According to r²SCAN+U, MgCr2O6 (Amm2) has a heat capacity per unit mass at constant volume and 298 K of 0.693 J g⁻¹ K⁻¹.
At the DFT-r2SCAN level, AgNaCs2F6 (Fm-3m) shows a heat capacity per unit mass at constant volume and 298 K of 0.447 J g⁻¹ K⁻¹.
According to DFT-r2SCAN, CdBeSi2As4 (I-4) has an elastic stiffness constant C11 of 119 GPa, an elastic stiffness constant C12 of 50.9 GPa, an elastic stiffness constant C13 of 54.5 GPa, an elastic stiffness constant C33 of 118 GPa, an elastic stiffness constant C44 of 58.8 GPa and an elastic stiffness constant C66 of 56.7 GPa.
At the DFT-r2SCAN level, RbC3O3 (C2/m) shows an ε∞ of 3.49, an ionic part of the relative permittivity of 4.65, a refr. index of 1.87, a birefringence of 0.502, a normal-incidence reflectivity from ε∞ of 0.091 and an electronic polarizability αe of 10.6 Å³ per formula unit.